DFT results

tungsten molybdenum sulfide WMoS4, freestanding sheet
functional: DFT (PBEsol)
mean distance to the nearest neighbour: 2.394 Å
height between the outermost atoms: 3.127 Å
lattice constant a: 3.143 Å
lattice constant b: 5.446 Å
mean distance from the S site to its 3 nearest neighbours: 2.396 Å

Al2SbBr (space group Cm), in the unit cell of Ga2SbBr
functional: PBE+D3(BJ)
mean distance to the nearest neighbour: 2.598 Å
mean distance from the Al site to its first shell of neighbours: 2.659 Å

moncheite (platinum ditelluride), -1.5% (10-10) biaxial strain, out-of-plane dimension fixed
functional: DFT (PBE)
mean distance to the nearest neighbour: 2.710 Å
shortest distance from Pt to its first shell of neighbours: 2.710 Å
longest distance from Pt to its first shell of neighbours: 2.721 Å

Pt2GaAl2 (space group P3m1), on the lattice of Ni2GaAl2
functional: DFT (PBEsol)
mean distance to the nearest neighbour: 2.359 Å
mean distance from the Pt site to its 11 nearest neighbours: 2.547 Å

manganese(II) oxide (MnO) (space group I-4m2), in the unit cell of CoO
functional: DFT (PBE)
mean distance to the nearest neighbour: 1.944 Å
mean distance from the Mn site to its 4 nearest neighbours: 1.944 Å

potassium sodium magnesium fluoride KNaMgF4 (space group I4mm), -3.6% (001) biaxial strain, out-of-plane dimension fixed
functional: DFT (PBEsol)
mean distance to the nearest neighbour: 2.066 Å
shortest distance from K to its first shell of neighbours: 2.405 Å
longest distance from K to its first shell of neighbours: 2.702 Å

Ga6PAs3Sb2 (space group Cm), in the unit cell of In6PAs3Sb2
functional: DFT (PBEsol)
mean distance to the nearest neighbour: 2.608 Å
mean distance from the Ga site to its first shell of neighbours: 3.003 Å

PbSiGe2 (space group R3m), -3% biaxial strain in the (11-20) plane, other dimensions held
functional: DFT (PBE)
mean distance to the nearest neighbour: 2.465 Å
shortest distance from Si to its first shell of neighbours: 2.373 Å
longest distance from Si to its first shell of neighbours: 2.505 Å

TaNbRu6 intermetallic (space group P4/mmm), shear strain of +2.4% between the [001] and [110] directions
functional: r2SCAN meta-GGA
mean distance to the nearest neighbour: 2.717 Å
shortest distance from Nb to its first shell of neighbours: 2.718 Å
longest distance from Nb to its first shell of neighbours: 2.765 Å

vanadium tin selenide VSn2Se6 (space group P-3m1), shear strain of +1.12% between the [11-20] and [0001] directions
functional: PBE+D3(BJ)
mean distance to the nearest neighbour: 2.651 Å
shortest distance from Sn to its first shell of neighbours: 2.699 Å
longest distance from Sn to its first shell of neighbours: 2.707 Å

CsCl-type TiRu, +3.6% (111) biaxial strain, out-of-plane dimension fixed
functional: DFT (PBE)
mean distance to the nearest neighbour: 2.668 Å
shortest distance from Ru to its first shell of neighbours: 2.668 Å
longest distance from Ru to its first shell of neighbours: 2.754 Å

STO (SrTiO3) (space group Pm-3m), in the unit cell of SrNbO3
functional: DFT (PBE)
mean distance to the nearest neighbour: 2.199 Å
mean distance from the Ti site to its 6 nearest neighbours: 2.031 Å

TiNbAl2 (space group R-3m), on the lattice of TiCoAl2
functional: DFT (PBE)
mean distance to the nearest neighbour: 2.674 Å
mean distance from the Nb site to its 12 nearest neighbours: 2.755 Å

indium(III) oxide (In2O3) (space group C2/m)
functional: DFT (PBE)
remark: doubtful
mean distance to the nearest neighbour: 2.088 Å
lattice constant a: 13.31 Å
lattice constant b: 3.425 Å
lattice constant c: 6.548 Å
β of the conventional cell: 104.5 °
mean distance from the In site to its first shell of neighbours: 2.160 Å

manganese chloride (MnCl2), freestanding sheet, in the unit cell of CoCl2
functional: DFT (PBEsol)
mean distance to the nearest neighbour: 2.465 Å
height between the outermost atoms: 2.978 Å
mean distance from the Mn site to its 6 nearest neighbours: 2.465 Å

Ti2Ni2InP (space group R3m), on the lattice of Ti2Ni2AlP
functional: DFT (PBE)
mean distance to the nearest neighbour: 2.331 Å
mean distance from the In site to its 10 nearest neighbours: 2.709 Å